Simulation summary

At the r2SCAN+rVV10 level, Mg2Cd2TeSe3 (C2) shows a shear elastic modulus of 15 GPa and a modulus of elasticity in tension of 41 GPa.
At the r2SCAN+rVV10 level, Y₆BiS₄ (Cmcm) shows a bulk modulus K of 85 GPa.